2H-tungsten diselenide [#194], O_Se-H_i complex, 2H polytype, at the measured lattice, charge +1, C3v symmetry, local vibrational mode: the 4th highest of 4, 2-fold degenerate; DFT-r2SCAN; H→D isotope shift of the defect's harmonic vibrational frequency -26.3 cm⁻¹; ν(H)/ν(D) (harmonic, H → D at the defect) 1.070; harmonic ¹⁶O → ¹⁸O isotope shift for the defect O atom -19.2 cm⁻¹
hydroxylated wurtzite-phase ZnO(10-10) carrying 3.0 terminal and 3.0 bridging OH with 3.0 co-adsorbed H2O per nm², surface O atom (bonded to H and Zn, and to Al of the adsorbate; 0.2 Å above the adsorbate-free surface's top heavy atom) beside the adsorbed product of the step O-H* + AlMe2(OiPr) → O-AlMe(OiPr)* + CH4, coverage 0.75 per nm²; HSE06 ΔSCF on r2SCAN+rVV10 geometries (remark: its lab check passed, but had no case like this; the product may have lower forms); O 1s core-level binding energy (CLBE, from the surface's pre-adsorption vacuum level, aligned to one measured peak) 537.33 eV; O 1s binding energy shift relative to the substrate peak 2.38 eV
hydroxylated α-cristobalite SiO2(101) (single silanols, 4.9 OH/nm²), band of the bend of OH bonded to Si (the higher in wavenumber of 2 such; one mode per cell) at the reacting site before the step Ta-O-H* + HfCl4 → Ta-O-HfCl3* + HCl (earlier: TaCl5 binds at O-H and loses Cl as HCl, then H2O replaces the grafted group's Cl with OH, releasing HCl (four times)), 1.6 nm² cell; rev-vdW-DF2 (remark: such values missed their lab check in r2SCAN+rVV10); wave number (harmonic) 1105 cm⁻¹
monoclinic hafnium oxide [#14], Ca_Hf-Li_i complex, in its lowest form at each charge; DD-r2SCAN (remark: not checked against measurements); P_min (q = -1, E_F at VBM), lowest principal value of the elastic dipole tensor P_ij (P > 0 for expansion) 6.6 eV; median eigenvalue of P_ij for q = -1 and E_F = E_v (positive = lattice expansion) 9.7 eV; highest principal component of the elastic dipole tensor, P_max (charge state -1, Fermi level at the valence band maximum, positive for expansion of the host) 18.4 eV
cubic ruthenium monosilicide (RuSi) [#221], Ar_i center, most stable site, Ar takes a site of Si and pushes that atom out, Ar next to 8 Ru and 7 Si, host Si displaced off the lattice sites, Ar taken from Ar gas; RPBE on rescaled r2SCAN geometries (remark: not checked against measurements; the small cell strains the interstitial, raising its energy); solution energy without ZPE correction 13.03 eV; solution energy E_sol with r²SCAN ZPE 13.09 eV
amorphous multicomponent oxide with In, Ga and Zn cations in a mole ratio of 1:3:6, O atom (bonded to 2 Ga and 1 Zn; 2.63 Å from the defect) at an O vacancy holding one H (charge -1; as H on metal; the missing O was bonded to 1 Ga and 3 Zn; nearest metals Zn at 1.5 Å, Ga at 1.7 Å, Zn at 2.0 Å, Zn at 2.3 Å and Ga at 3.5 Å); HSE06 on r2SCAN geometries (remark: such values missed their lab check; a learned potential made the glass; metals trap two of the electrons, and in HSE06 such forms are almost never as stable as charge +1); C_Q(¹⁷O) 5.87 MHz
Cp ligand loss from Hf(N(CH3)2)2(Cp)* to give Hf(N(CH3)2)2* and adsorbed Cp on the Hf/N-terminated (100) surface of HfN; RPBE//rev-vdW-DF2 (remark: the barrier may be too low, as DFT didn't follow the whole path; a much lower path may exist; DFT didn't follow the whole path); forward activation barrier from the adsorbed reactant 1.49 eV
hexagonal tantalum nitride (TaN) [#189], osmium diffusion by exchange with a vacancy, on Ta's site, paired with a vacancy of Ta; optB86b-vdW on r2SCAN geometries (remark: not checked against measurements; may not be converged with the cell's size); E_b(solute–vacancy), with E_b > 0 for attraction 0.26 eV
aqueous [Mo(H3SiO4)(OH)3(H2O)] complex, trigonal bipyramidal, triplet, ligand bound by 1 O, protonated at O ×3; ligand, in any protonation state: silicate; B3LYP-D4/C-PCM with 12 explicit outer waters; mean Mo–O_ligand bond distance 2.024 Å; mean molybdenum–oxygen distance for coordinated OH⁻ 1.920 Å; mean Mo–O(water) bond distance 2.170 Å; number of H-bonds donated by the solute to the outer waters 7; no. of H-bonds accepted from outer H₂O 6
P42/nmc tetragonal Hf0.5Zr0.5O2 containing 3.12% germanium and 3.12% titanium on the metal sites, stress-free, one quasi-random Hf15Zr15GeTiO64 cell; r2SCAN+rVV10; mean bond length around O 2.108 Å
dissociation of SiClI3* into SiClI2* and I* on the Si-terminated HfSi(210) surface (lattice parameters b < c < a); rev-vdW-DF2 (remark: it probably has a faster way to split); TS Si···I distance (bond cleavage) 3.41 Å; imaginary frequency of the transition state (magnitude, rigid slab) 16 cm⁻¹; transition-state net Bader charge of the adsorbate -1.44 e; ZPVE correction to the forward barrier height 0.00 eV
interstitial O near the interface of amorphous HfO2 on amorphous In3GaZn2O8, 4.3 Å into the amorphous In3GaZn2O8 from interface 2, bonded to 2 In + 2 Zn at charge +2, bonded to 3 In + 1 Zn at charge -2, Fermi level at the VBM of amorphous In3GaZn2O8, against O2 molecules; DFT-HSE06 (remark: one site in one model; includes a wider rearrangement of the stack; not converged with the cell's size; not checked against measurements); ΔE_f, charge state -1 2.98 eV; ΔE_f, charge state -2 3.85 eV